{"formula": "Ru4ReB5", "sg": "Amm2", "xc": "DFT (r2SCAN)", "rigidity modulus [GPa]": 190, "Young's modulus of elasticity [GPa]": 478}
{"formula": "PdNa2P", "sg": "R3m", "xc": "DFT (PBEsol)", "calculated band gap [eV]": 0.0}
{"formula": "AsCl2F7", "sg": "P1", "xc": "r2SCAN+D4", "mass per unit volume [g cm⁻³]": 2.60, "formation energy with respect to competing phases [meV per atom]": 116}
{"formula": "VLi2O3Cl", "sg": "C2/m", "xc": "r2SCAN+rVV10", "magnetic moment [Bohr magnetons per atom]": 0.0}
{"formula": "Al2BiI7", "sg": "P21/m", "xc": "r2SCAN+D4", "average volume per atom [Å^3/atom]": 43}
{"formula": "NiNaF4", "sg": "I4/mcm", "xc": "r2SCAN+U", "remark": "the magnetic order is undecided", "magnetic moment [Bohr magnetons per atom]": 0.2}
{"formula": "Tl2LiF3", "sg": "Cmcm", "xc": "HSEsol", "calculated band gap [eV]": 3.2}
{"formula": "La2MgTiO6", "sg": "P21/c", "xc": "DFT (r2SCAN)", "mass per unit volume [g cm⁻³]": 6.06, "formation energy with respect to competing phases [meV per atom]": -29, "cohesive energy per atom [eV per atom]": 6.70}
{"formula": "Ni3CdS4", "sg": "Pm-3n", "xc": "DFT (r2SCAN)", "average volume per atom [Å^3/atom]": 16}
{"formula": "KB3CN2", "sg": "Amm2", "xc": "DFT (r2SCAN)", "calculated E_g^dir [eV]": 0.86}
{"formula": "Ir2CoS4", "sg": "Fd-3m", "xc": "DFT (r2SCAN)", "average volume per atom [Å^3/atom]": 17}
{"formula": "InPt2SbS2", "sg": "P21", "xc": "DFT (r2SCAN)", "average volume per atom [Å^3/atom]": 20}
{"formula": "TlSbO3", "sg": "I4132", "xc": "r2SCAN+rVV10", "mass per unit volume [g cm⁻³]": 8.19, "formation energy with respect to competing phases [meV per atom]": 120, "cohesive energy per atom [eV per atom]": 4.05}
{"formula": "V2CaO6", "sg": "C2/m", "case": "nonmagnetic calculation", "xc": "DFT (r2SCAN)", "calculated band gap [eV]": 3.0}
{"formula": "CrCuRbF6", "sg": "C2", "xc": "DFT (r2SCAN)", "magnetic moment [Bohr magnetons per atom]": 0.0}
{"formula": "Fe2MnCa2O8", "sg": "C2", "xc": "r2SCAN+U", "largest atomic magnetic moment [μ_B]": 3.87, "magnetization [T]": 0.00, "energy gain of the FM state over the most stable alternative spin configuration [meV per magnetic atom]": -33}